Sn at the Σ13 (31-40)[0001] STGB in hcp Ru (one solute atom per 0.83 nm²) was studied in DFT (r2SCAN) (remark: not checked against measurements; the host has moments that may be an artifact), where its E_seg^FS (substitutional site in bulk Ru → as-cleaved surface site, negative = bound) equals -2.49 eV.